{"compound": "Ag₂In₂Se₃Te", "space_group": "C2", "method": "PBEsol", "lowest zone-center optical phonon frequency (negative if imaginary) [1/cm]": 26.69}
{"compound": "La₂MgO₆Si", "space_group": "I4/m", "method": "PBEsol", "lowest zone-center optical phonon frequency (negative if imaginary) [1/cm]": -37.36, "orientationally averaged electronic relative permittivity εr,∞": 4.754, "direction-averaged n(0)": 2.180, "signed birefringence (nε − nω)": 0.039}